First-principles data

According to HSE06 with independent particles, at long wavelengths, perovskite SrHfS3 in Pnma (wavelength: 248) has a n(0) (HSE06, IPA) of 2.58 and a static birefringence Δn (HSE06, IPA) of 0.038.
At the DFT-HSE06 level, TiNb3O6 in R-3 shows an electronic part of the relative permittivity (ε_el) of 7.38, a frequency of the lowest Γ-point optical mode of 146 1/cm and a max. Gamma-point phonon frequency (incl. LO/TO splitting) of 790 1/cm.
At the DFT-HSE06 level, wurtzite beryllium monosulfide in P6₃mc, no. 186 (temperature: 300) shows a HSE06 BTE lattice thermal conductivity κ_L in the best-conducting direction at room temperature of 136.40 W/m·K, a HSE06-BTE average κ_lat at room temperature with no isotope scattering of 143.98 W/m·K, a relative weight of the four-phonon channel in the scattering of phonons that carry heat, from HSE06-based Boltzmann transport at room temperature of 4.8 %, a phonon MFP at 50% of cumulative κ_L at room temperature from the HSE06 Boltzmann transport equation of 190.3 nm, a BTE-calculated a-axis lattice thermal conductivity κ_L at room temperature at the HSE06 level of 136.40 W/m·K and a HSE06 phonon thermal conductivity in the b direction at room temperature from Boltzmann transport theory of 136.40 W/m·K.
According to Boltzmann equation in r²SCAN, with Al's mass set to 121.8, AlSbO4 in Cmmm (temperature: 300, mass of: Al, mass: 121.8) has a relative coherence contribution to the lattice thermal conductivity at room temperature (BTE, r2SCAN, one element's mass changed) of 0.67 %, a 4-phonon to total scattering rate ratio τ_4ph⁻¹/τ_tot⁻¹ for heat-carrying modes with one element's mass rescaled (phonon BTE, r2SCAN, 300 K) of 3.6 %, a phonon MFP at 50% κ_L accumulation at room temperature from the r2SCAN BTE with the atomic mass of one element modified of 66.9 nm, a lattice thermal conductivity along the a axis at room temperature from the Boltzmann transport equation in r2SCAN with the atomic mass of one element changed of 25.31 W/m·K, a b-direction κ_ph at room temperature from the Peierls–Boltzmann equation at the r²SCAN level, with one element assigned a different atomic mass of 39.82 W/m·K and a phonon thermal conductivity in the c direction at room temperature from the BTE with r2SCAN force constants and one element assigned a different mass of 46.51 W/m·K.
According to HSE06+D3, RaSnSeS2 in Pnma has a cell volume per atom of 25.6 Å³ per atom.
According to DFT-r2SCAN, a (211) slab of antiperovskite BiCa₃N in Pm3̄m, no. 221 has a surface formation energy of 1.02 J/m^2.
According to DFT-r2SCAN, Fe5O8 in R-3m has a cell volume per atom of 10.7 Å³ per atom.
According to DFT-r2SCAN, Sc3TiRh4AsTe3 in P-42m has a magnetization M of 0.00 μ_B/atom.
According to DFT-r2SCAN, platinous iodide (PtI₂) in Im3̄m, no. 229 has a bulk modulus B of 17 GPa.
According to DD-RSH-CAM with spin-orbit coupling, Bi2O(SeO3)2 in P42/ncm has a theoretical band gap of 3.84 eV.
According to r²SCAN+rVV10, Ba₂K₂Te₃ in R3̄m, no. 166 has a formation enthalpy of -1.65 eV/atom.
According to DFT-r2SCAN, Sc7SiS5 in Cmcm has a crystallographic density D_x of 3.48 g/cm3, an energy relative to competing phases of 15 meV/atom, an energy of cohesion of 5.45 eV/atom and a Fermi-level density of states of 0.63 per eV per atom.
At the DFT-r2SCAN level, rock-salt ScSe in Fm-3m shows an absolute reflectance anisotropy between polarizations at 633 nm of 0 points, an avg. imaginary dielectric constant from band-to-band transitions (800–2500 nm) of 2.6, an average 700–1350 nm optical absorption per particle volume for a small spherical nanoparticle in water of 9.7 μm² per μm³ and an average 400–700 nm optical absorption per particle volume for a small spherical nanoparticle in water of 39.3 μm² per μm³.
At the DFT-r2SCAN level, NiTe in R-3m shows a magnetization M of 0.00 μ_B/atom.
According to r²SCANh, Ge₂LuO₇Rb₃ in P6₃/mmc, no. 194 has a theoretical minimum direct energy gap of 4.78 eV, a crystallographic density D_x of 5.14 g/cm3 and an energy relative to competing phases of -44 meV/atom.
At the r²SCAN+rVV10 level, Ge₂Si₈Ta₂W₃ in P4/nmm, no. 129 shows a formation enthalpy of -0.31 eV/atom.
At the DFT-r2SCAN level, B₂CuP₅ in I4̄2m, no. 121 shows a formation enthalpy of -0.14 eV/atom.
According to Boltzmann equation in PET-OMat, on a structure that the potential relaxed and DFT didn't, InMnO₆Rb₆ in P2₁, no. 4 (temperature: 300) has a mean relative phonon linewidth at room temperature (BTE, machine-learning potential) of 7.41 %, a MLIP-BTE fraction of phonon thermal conductivity arising from intermode tunneling at room temperature of 54.96 %, a four-phonon scattering fraction for heat-carrying phonons at room temperature (BTE, MLIP) of 18.2 % and a κ-weighted median phonon MFP (MLIP, BTE, 300 K) of 3.6 nm.
At the phonons alone in r²SCAN, at 300 K level, AlB2-type zirconium boride (spin-orbit: if heavy) shows a phonon contribution to the electrical resistivity at room temperature at the r2SCAN level, with any spin-orbit coupling (SOC) correction included of 5.16 micro-ohm cm and an electron λ_mfp (300 K, r2SCAN, any SOC correction applied) of 47.2 nm.
At the Boltzmann equation in the hybrid HSE06 level, Al₃Ba₃Ga₃O₁₂SrTe in R3, no. 146 (temperature: 300) shows a mean phonon Γ/ω (HSE06, 300 K) of 3.7 % and a relative coherence contribution to the lattice thermal conductivity at room temperature (BTE, HSE06) of 28.96 %.
At the DFT-HSE06 level, CaB6O4N4 in Pbcn shows a cell volume per atom of 10.1 Å³ per atom.
At the r²SCAN+rVV10 level, ordered W₀.₅Mo₀.₅TeS in Pmc2₁, no. 26 shows a formation enthalpy of -0.51 eV/atom.
At the r²SCAN+rVV10 level, CdSiAs2 in P-42c shows a crystallographic density D_x of 5.08 g/cm3, an energy relative to competing phases of 58 meV/atom and an energy of cohesion of 3.20 eV/atom. In the lab, CdSiAs2 (chalcopyrite, I-42d) shows a density of 5.117 g/cm³ (X-ray).
According to perturbation theory (r²SCAN), AlGa₁₂InN₁₄ in R3, no. 146 has an ε_inf specified in the AMSET settings of 5.5.